gaseous Hf(NMe2)3(O2CH), name: tris(dimethylamido)(formato)hafnium by G0W0@ωB97X-D3(BJ)//ωB97X-D3(BJ) (remark: not checked against measurements) → binding energy of occupied level 7, counted from the highest, with levels of like energy grouped 12.8 eV, binding energy of occupied level 8, counted from the highest, with levels of like energy grouped 13.1 eV, binding energy of occupied level 9, counted from the highest, with levels of like energy grouped 13.6 eV, binding energy of occupied level 10, counted from the highest, with levels of like energy grouped 13.8 eV, binding energy of occupied level 11, counted from the highest, with levels of like energy grouped 14.7 eV, binding energy of occupied level 12, counted from the highest, with levels of like energy grouped 15.1 eV
hexagonal GeO2, interstitial Au atom by G₀W₀@r2SCAN + r2SCAN relaxation energies (remark: a lower state may be missing; spin-orbit coupling matters here, and is left out; less sure for a partly filled d or f shell; an unsure finite-size correction; the host's gap may be too narrow; not converged with the cell's size; not checked against measurements) → trap level E_t − E_v (+2/+1) 1.76 eV
gas-phase reaction MoO2Br2 + Si(NH2)3 → MoOBr2 + Si(O)(NH2)3, second reactant: a molecular model of a K centre, which is a threefold Si with an unpaired electron; surface modeled: silicon nitride by PBE0-D3(BJ)//ωB97X-D3(BJ) (remark: not checked against measurements; the pair has a much lower bound form, so the molecule may stay on the site instead) → ΔH_rxn at 298 K 77.6 kJ/mol
Si0.5Ge0.5(100), dimers OH-terminated on Si and H-terminated on Ge, alternating sides along the row, band of the Ge-H stretch of GeH bonded to Ge and two Si (one mode per cell) at the reacting site before the step O-H* + MoO2Cl2 → O-MoO2Cl* + HCl, 1.2 nm² cell by rev-vdW-DF2 (remark: one random arrangement of the alloy) → d_avg of the bonds involved in the stretching mode 1.559 angstrom
MoN in Pnma, vacancy-assisted Pd migration, on Mo's site, paired with a vacancy of Mo, axes b < c < a, rich limits set by the pure elements or spontaneous vacancies, ignoring other compounds by RPBE on r2SCAN geometries (remark: the same calculation in r2SCAN missed its lab check; the perfect host can distort, which makes this less sure; a structure wasn't relaxed in its final electronic state; diffusion in real samples may be far faster) → Q with thermal equilibrium vacancies (Mo-rich limit) 2.77 eV, Q with thermal equilibrium vacancies (N-rich limit) 2.33 eV
diamond cubic Si, B-Cr pair (B_Si–Cr_i), net spin 4 μB at charge +1 and 5 μB at charge 0 by DD-r2SCAN → ΔQ (+1/0) 0.64 amu^½ Å, max. atomic displacement, +1/0 0.04 angstrom
C in Fd-3m, Ge on C's site next to a vacancy of C, charge +1, spin 1/2, about C2h symmetry, nucleus: C with 4 C at 1.53 to 1.56 Å, 1.53 Å from the atom with the most spin, mean of 2 alike by r2SCAN on HSE06 geometries (remark: in a test radical the isotropic part was over 25% off the all-electron value) → ¹³C isotropic hyperfine parameter a_iso -7.87 MHz, anisotropic ¹³C HFC A_aniso (A∥ = A_iso + 2A_aniso) 0.80 MHz
hydroxylated bixbyite Y2O3(111), with 3.1 bridging OH per nm², band of the O-H stretch of OH bonded to three Y (one mode per cell) at the reacting site after the step O-H* + MoO2Cl2 → O-MoO2Cl* + HCl, 1.9 nm² cell by rev-vdW-DF2 (remark: the product may have lower forms) → d_avg of the bonds involved in the stretching mode 0.971 angstrom